Calculations on the band of the bend of OH bonded to Si (mixed with the Si-O stretch of OH bonded to Si; motion of the slab's own bonds; the higher in wavenumber of 2 such; one mode per cell) at the reacting site before the step O-SiMe3* + [AlMe2(OiPr)]2 → O-Al2Me3(OiPr)2* + SiMe4 (earlier: SiMe3(NMe2) binds at O-H and loses NMe2 as HNMe2) on α-cristobalite SiO$_2$(101) surface with 4.9 single silanol groups per nm² (lateral cell size 1.6 nm²) with r2SCAN+rVV10 (remark: such values missed their lab check in r2SCAN+rVV10) yield a harm. freq. of 966 cm⁻¹.